First-principles data

PBEsol predicts that the (11-20) facet of InGa2PAs2 (P3m1) (8.1 Å thick) has a mean nearest-neighbour distance of 2.419 Å, a slab thickness between the outermost nuclei of 7.092 Å and a minimum atomic pair distance r_min of 2.319 Å.